According to hybrid DFT (HSE06), Be on B's site next to a vacancy of N in h-BN in P63/mmc (at the measured lattice, charge +1, spin 1/2, about Cs symmetry, nucleus: Be with 3 N at 1.56 to 1.92 Å, part of the defect, 3.0 Å from the atom with the most spin) (remark: this charge is never the stable one; the sign means little, as η is near 1) has an e²qQ/h (⁹Be) of -2.31 MHz and a quadrupole asymmetry parameter of 0.99.